Simulation summary

crystal, space group, case, method, remark, result, lab value
Pt2IBr3, P1, -, DFT-r2SCAN, -, static εr 6.7, -
MnFeO3, R3, -, SevenNet-0 (machine-learned potential), -, lowest q = 0 optical phonon frequency ν_opt (minus sign if imaginary) 113.9 cm⁻¹, -
Ge5SSe3Te, I4mm, -, rVV10, -, calculated VBM–CBM gap 0.34 eV, -
orthorhombic Al₃PAsSb, C222, -, DFT-HSE06, -, calculated direct band gap 1.702 eV, -
cubic TiRhAs, F4̄3m, -, DFT-PBEsol, -, K0 173 GPa, -
orthorhombic Hf₂CrN, Immm, -, DFT-HSE06, doubtful: it relaxed to a cell whose proportions differ from the given one's by over 8%, calculated VBM–CBM gap 0.00 eV, -
tetragonal La₂YCd, P4/mmm, -, DFT-HSE06, doubtful, DOS within ~0.2 eV of EF 1.113 states/eV per atom, -
cubic PdAg, Fd3̄m, -, DFT-PBEsol, -, bulk resistivity at room temperature 3.6 uOhm cm, -
YCoH6, R-3m, -, DFT-HSE06, -, θD from the mean sound velocity 612.1 K, -
monoclinic GaAlS₂Se, Cm, -, r2SCAN+D3(BJ)-ATM, -, hole effective mass mh* harmonically averaged over directions 1.051 m₀, -
hexagonal CaZnGa, P6₃/mmc, under 0.5 GPa, SevenNet-l3i5 (machine-learned potential), without LO-TO splitting, highest Γ-point phonon frequency 185 cm⁻¹, -
BaSr2CaSe4, Cmmm, -, DFT-r2SCAN, -, hole effective mass mh* harmonically averaged over directions 0.474 m₀; ω_max(Γ) of the simulation cell 196.8 cm⁻¹; mixing energy relative to Ba₃CaSe₄ and Sr₃CaSe₄ in the Cmmm structure -2.651 meV atom⁻¹, -
trigonal CuHfN₂, P3m1, -, DFT-r2SCAN, -, heat of formation -0.74 eV/atom, -
tetragonal SrMg₂Sn₂, I4/mmm, under uniaxial strain of +1.2% in the [110] direction, vdW-DF-cx, -, volume per atom 28.3 Å3/atom, -
Cu3TaS4, P-43m, -, DFT (LDA), -, volume per atom 17.7 Å3/atom, -
tetragonal GaB₂As₃, I4̄m2, -, DFT-r2SCAN, -, volume per atom 16.4 Å3/atom, -
tetragonal TaVSn₂, I4mm, -, DFT-r2SCAN, -, lowest q = 0 optical phonon frequency ν_opt (minus sign if imaginary) 67.66 cm⁻¹, -
beta-As2Te3, R-3m, -1.5% uniaxial strain along [0001], HISS, -, calculated VBM–CBM gap 0.52 eV, "unstrained As2Te3 (amorphous): optical gap 0.83 eV (298 K, from (αħω)^1/2 extrapolation)"
tetragonal MnPt₄, I4/m, -, DFT-HSE06, not the ground state, elastic stiffness coefficient c13 185.9 GPa; elastic stiffness coefficient c33 297.8 GPa; elastic stiffness coefficient c44 106.6 GPa; highest spin magnetic moment among all atomic sites 4.381 Bohr magnetons; ν (Hill average) 0.338; longitudinal wave speed cL in a polycrystal 4.250 km s⁻¹, -
Ga7P2As5, R3m, -, DFT-r2SCAN, -, heat of formation -0.47 eV/atom, -
rhombohedral ordered CdS₀.₂Te₀.₈, R3m, under uniaxial strain of -0.8% in the [11̄00] direction, CHGNet 0.3.0 (machine-learned potential), -, volume per atom 34.1 Å3/atom, -
Ti5MoCo4, P4/mmm, +0.75% biaxial strain in the (110) plane, DFT-PBEsol, -, DOS within ~0.2 eV of EF 1.028 states/eV per atom; strain energy per atom 1.217 meV atom⁻¹; average in-plane stress (tensile positive) 1.882 GPa, -
orthorhombic Cs₃H₂F, Immm, -0.75% (001) biaxial strain, DFT-r2SCAN, -, strain energy per atom 0.273 meV atom⁻¹; average in-plane stress (tensile positive) -0.197 GPa, -
triclinic H₂AlBr₅, P1, -, rVV10, doubtful, hole effective mass mh* harmonically averaged over directions 1.472 m₀, -
Pt3Al, P-6m2, -, HISS, -, DOS within ~0.2 eV of EF 0.312 states/eV per atom, -
rhombohedral Ca₂Ir₃Si, R3̄m, -, DFT-r2SCAN, -, a 5.495 Å; lattice parameter c 11.84 Å; crystallographic density Dx 11.03 g/cm^3; mean NN distance 2.665 Å, -
monoclinic CsK₂Co₃Se₆, C2/m, -, PET-OMat-S (machine-learned potential), -, polycrystalline transverse sound velocity 2.222 km s⁻¹; θD from the mean sound velocity 260.1 K, -
Ca4Pt, Pm-3m, -, DFT-PBEsol, -, volume per atom 35.0 Å3/atom, -
tetragonal MgZr₄Cu, P4/mmm, -, r2SCAN-L, -, volume per atom 21.2 Å3/atom, -
Hf2TiV3In2C2, Fmmm, -, SevenNet-0 (machine-learned potential), -, volume per atom 15.3 Å3/atom, -
monoclinic wolframite-type copper tungstate, -, +2% (010) biaxial strain, DFT-PBEsol, not the ground state; doubtful: two programs disagree under PBEsol, DOS within ~0.4 eV of EF 0.286 states/eV per atom; spin polarization ratio near the Fermi energy -29.18 %; average in-plane stress (tensile positive) 3.287 GPa, -
α-platinum dioxide, P6₃mc, -, PET-OMat-S+D3(BJ) (machine-learned potential), -, average lattice thermal conductivity at room temperature 292.4 W m-1 K-1; lattice contribution to the thermal conductivity normal to the c axis at room temperature 436.8 W m-1 K-1; lattice contribution to the c-axis thermal conductivity at room temperature 3.650 W m-1 K-1; lattice thermal conductivity (κxx + κyy + κzz)/3 at room temperature with one isotope per element 317.0 W m-1 K-1, -